Calculated properties

Calculations on SnSi3Ge4 (space group P-43m) with WC (remark: doubtful: it includes the strain energy of another functional's geometry) yield an E_mix (ref. SiGe and SnGe, both F-43m) of 41.60 meV atom⁻¹.